With scalar-relativistic r2SCAN, we obtain for an isolated neutral Sn–Ba atom pair (minimum-energy electronic state among those found) an energy of the highest occupied orbital at an internuclear distance of 1.4 Å of -3.82 eV, an energy of the highest occupied orbital at an internuclear distance of 1.5 Å of -3.76 eV, an energy of the highest occupied orbital at an internuclear distance of 1.6 Å of -3.70 eV, an energy of the highest occupied orbital at an internuclear distance of 1.8 Å of -3.54 eV, an energy of the highest occupied orbital at an internuclear distance of 2 Å of -3.35 eV and an energy of the highest occupied orbital at an internuclear distance of 2.2 Å of -3.15 eV.
With optB88-vdW//rev-vdW-DF2, we obtain for the reaction AlBrI3* → AlI3* + Br* on Al/Sc-terminated Al3Sc(111) (remark: this method puts whole depositions too far uphill) a surface reaction energy ΔE, each adsorbate in its own cell of -0.81 eV.